Computed values

Crystal & Functional & Remark & Result \\
\hline
crystalline V3Al/a-HfO2 stack, with 7 O/nm² at the interface & r²SCAN & a learned potential made the glass; this method failed its lab check & effective work function (EWF) 4.084 eV \\
Ru(0001) on ZrSiO4(100) (zircon structure) & r2SCAN+rVV10 with HSE06 band edges & - & barrier height ΦBn 2.31 eV \\
film of zinc-blende ZnTe(110) on chalcopyrite AgAlTe2(110) & r2SCAN+rVV10 with dielectric-dependent hybrid r2SCAN band edges & not checked against measurements & valence band offset Ev(ZnTe) − Ev(AgAlTe2) 0.02 eV; conduction band offset Ec(ZnTe) − Ec(AgAlTe2) 0.04 eV \\
tetragonal ZrSiS(001)/orthorhombic GeSe(001) interface & r2SCAN+rVV10 & this method failed a lab check: work of separation & W_sep 0.33 J/m2 \\
ZrGa contact on AlGaAs2(001) & r²SCAN & - & interface energy E_int 0.25 J/m2 \\
Pn-3m SiC2N4(110) on P-4m2 Ga2AsP(100) [zincblende (110)] & r2SCAN+rVV10 & - & W_sep 0.59 J/m2; shortest interatomic distance across the interface 2.03 angstrom; interface dipole barrier -0.10 eV \\
InAlAs2/a-MgO0.73N0.18 interface & r2SCAN with hybrid band edges & a learned potential made the glass; this method failed its lab check & conduction band offset Ec(Mg1O0.73N0.18) − Ec(InAlAs2) 0.876 eV; valence band offset Ev(InAlAs2) − Ev(Mg1O0.73N0.18) 1.582 eV \\
Al0.125Ga0.875P0.6875Sb0.3125/Ge on Ge(110) & HSE06 + SOC & - & valence band offset Ev(Al0.125Ga0.875P0.6875Sb0.3125) − Ev(Ge) -0.490 eV; computed bandgap of Al0.125Ga0.875P0.6875Sb0.3125 1.489 eV; computed bandgap of Ge 0.716 eV \\